| crystal | space group | system | method | electronic dielectric constant with a scissor shift to the HSE06 band gap | total (electronic + ionic) dielectric constant with the gap shifted to that of HSE06 |
|---|---|---|---|---|---|
| AgCdZnAlTe4 | I-4, No. 82 | carriers: electrons | PBEsol, with the gap widened to HSE06's | 7.3 | 10.0 |
| InGaO3 | R3c | carriers: electrons | PBEsol, with the gap widened to HSE06's | 4.2 | 14.7 |
| AgAlSeS | Cc, No. 9 | - | PBEsol, with the gap widened to HSE06's | 5.5 | 8.1 |
| ordered Ge0.5Si0.5C | Pmc21, No. 26 | carriers: holes | PBEsol, with the gap widened to HSE06's | 6.8 | 10.1 |
| BeAl2C2 | P-4m2 | carriers: electrons | PBEsol, with the gap widened to HSE06's | 6.8 | 15.3 |